compound	space group	theory	volume [Å³/atom]
Zn3Pt3NiTi	No. 6	r²SCAN	14.0